- Ba3HfO9SnZr [P3m1, trigonal]: PBEsol conduction-band effective mass 0.78 m_e